Simulation summary

Formula & System & Theory & Remark & Result \\
\hline
single N$_2$ molecule on freestanding single-layer 1H-MoS$_2$ with a one-ring pore removing three Mo and three S columns & chemisorbed & r2SCAN+rVV10 & one such state, which may not be the lowest & maximum displacement magnitude u$_{max}$ among sheet atoms 0.13 Å; net spin magnetisation 0.00 μB; magnitude of the largest atomic moment opposing the main one, in its PAW sphere 0.66 μB; max. local moment magnitude (PAW sphere) 0.66 μB \\
one CH$_4$ molecule on free-standing monolayer hexagonal BN with a 13-atom nanopore (the three rings meeting at one B) whose 9 rim atoms each bear a single H & activated complex for permeation & r2SCAN+rVV10 & - & maximum displacement magnitude u$_{max}$ among sheet atoms 0.60 Å; deformation energy E$_{def}$ of the sheet 0.00 eV; net spin magnetisation 0.00 μB \\